DFT results

At the r2SCAN on HSE06 geometries level, Tc incorporated on the Hf sublattice in monoclinic HfO2 in #14 (+2 charge state, S = 1/2, symmetry close to C1) shows a net spin on all the Hf atoms of 0.02 electrons, a net spin on all the O atoms of 0.19 electrons and a net spin on all the Tc atoms of 0.79 electrons.